Computed values

DFT-HSE06 run on C dangling bond (backed by three Si) with added H near the interface of nitrided SiO2 on 4H-SiC(11-20), 0.8 Å on the 4H-SiC side of interface 1 (remark: one site in one model; shallow levels aren't counted; a lower structure may be missing) finished: q (stable for all E_F in the 4H-SiC gap) = 0.00 e
DFT-HSE06 run on 3C-SiC [F-43m], Mn at the Si position (MnSi), 3C polytype, charge +1, spin 1, about Td symmetry, nucleus: C with 3 Si at 1.91 Å and 1 Mn at 1.92 Å, 1.92 Å from the atom with the most spin, mean of 4 alike (remark: may be spin-contaminated) finished: smallest-magnitude principal value of the ¹³C hyperfine tensor = -23.9 MHz, ¹³C hyperfine tensor eigenvalue with the second-largest absolute value = -23.9 MHz, A(¹³C) principal value (largest in magnitude) = -41.4 MHz, core-polarization correction to the ¹³C Fermi-contact hyperfine coupling = 10.8 MHz
ωB97M-V//r²SCAN+rVV10 run on bare m-HfO2(-111) surface, etch step *OH + *OH → *O + H2O(g) (H2O forming from OH and a neighbouring OH; once the site has reacted with 2 HF), surface area of 1.31 nm² per cell (remark: not checked against measurements; a higher saddle may lie on the way; the initial surface may have a lower form; the reference surface relaxed to a lower form; the saddle covers only a later part of the step) finished: activation energy = 1.90 eV
DFT-PBEsol run on hexagonal Ru [P6_3/mmc], gallium atoms randomly occupying ruthenium lattice sites, c = 3.1/100 per lattice site finished: shortest Ga–Ga distance = 2.71 Å, closest Ga···Ru contact = 2.62 Å, shortest Ru–Ru distance = 2.57 Å
RPBE-D3(0) on r²SCAN+rVV10 geometries run on one H2 molecule on free-standing graphene with a four-atom hole (one C and its three neighbours) (remark: r2SCAN+rVV10 missed its lab check on the few such cases measured; partly strain, at r2SCAN+rVV10's lattice constant) finished: permeation TS energy (gas-phase reference) = 1.22 eV, E_a for membrane permeation (from the physisorbed state) = 1.28 eV
DFT-PBEsol run on h-BN, complex formed by a B vacancy and O at the N position (VB–ON), C_2v configuration in charge state 0, lattice parameters fixed to experiment finished: ⟨d(O–B)⟩ over 2 B neighbors of the defect O = 1.391 Å
r²SCAN with semicore states run on amorphous oxide of Ga and Zn in the atomic ratio 2:1, Ga atom (bonded to 4 O at 1.84 to 1.89 Å) (the lower in coupling of 2 such), no defects, quench #4 (remark: such values missed their lab check; a learned potential made the glass) finished: ⁷¹Ga NMR quadrupolar coupling parameter C_Q = 11.0 MHz
r²SCAN on r²SCAN+rVV10 geometries run on Se-site-doped 2H-WSe2 (P63/mmc) with an atomic ratio N/(Se + N) of 1% (3.2×10²⁰ cm⁻³), periodically doped bulk layered solid, neutral dopants, cell held at the pristine r2SCAN+rVV10 size and shape, no spin-orbit interaction (remark: not checked against measurements; its carriers are neither clearly free nor bound; the valence band edge is ill-defined) finished: energy of the lowest minority-spin VBM-derived level relative to the undoped VBM = -0.285 eV, spectral weight of the lowest VBM-derived level (minority spin) = 31 %, minority-spin VB edge shift (doped − undoped), second-lowest split level = 0.189 eV, minority-spin spectral weight of the second-lowest VBM sublevel = 66 %
DFT-HSE06 run on interstitial O near the interface of amorphous ZrO2 on amorphous Al2O3, 1.2 Å into the amorphous Al2O3 from interface 2, bonded to 1 Al + 1 O + 1 Zr at charge 0, bonded to 2 Al + 1 Zr at charge -2 (remark: one site in one model; a metastable level; the defect moves or rebonds away from this site; not converged with the cell's size; its depth differs with its charge; this method missed its lab check; includes rebonding) finished: E − E_V of amorphous ZrO2 for the vertical -1 → -2 transition = 4.03 eV, reorganization energy in the final charge state, q = -1 → -2 = 2.30 eV, E − E_V of amorphous ZrO2 for the vertical -2 → -1 transition = 0.24 eV, reorganization energy in the final charge state, q = -2 → -1 = 1.49 eV, total mass-weighted displacement, -1/-2 = 13.4 amu^½ Å
DFT-HSE06 run on all-amorphous Al2O3-on-SiO2 stack, O atom (bonded to 3 Al at 1.72 to 1.91 Å; 2.6 Å from the defect's centre; 5.3 Å into the amorphous Al2O3 from the interface) at an O vacancy (charge +2; 5.2 Å into the amorphous Al2O3 from the interface) in a stack (remark: one small model of the interface; includes a wider rearrangement of the stack) finished: ground-state intrinsic atomic orbital (IAO) charge on the oxygen atom = -0.90 e
rev-vdW-DF2 run on Si-terminated MnP-type RhSi(011) slab with O in a subsurface interstitial position, lattice parameters b < a < c, adsorbed O at 5.1 atoms/nm² (4 per cell), the weakest-bound one placed in its lowest-energy site up to 2.15 Å deep, others left on the surface finished: z(O) − z(top atoms of clean surface) = -1.74 Å, closest oxygen–silicon contact distance = 1.73 Å, closest oxygen–rhodium contact distance = 2.12 Å, distance between O and its nearest O neighbour in the adsorbed layer = 2.68 Å, Bader charge of the oxygen atom = -1.46 e
ωB97X-D3(BJ) run on protolytic elimination of HCl from NiClI + HI to form NiI2 in the gas phase finished: entropy change of the reaction at 298 K and 1 bar = -7.5 J/(mol K), ZPE correction to ΔH_rxn = 2.3 kJ mol⁻¹